Calculated properties

At the r2SCAN molecular dynamics level, one impact of a neutral 25 eV Ar atom on F-exchanged α-quartz SiO2(0001) (9.7 geminal silanols per nm², 9.7 OH→F exchanges per nm²) (incident along the normal, on a line that passes 1.19 Å from F 1.3 Å above the top and 1.39 Å from Si at the top, slab at 0 K) (remark: one trajectory, not a mean) shows a largest recoil energy imparted to any one fluorine atom of the target of 6.47 eV.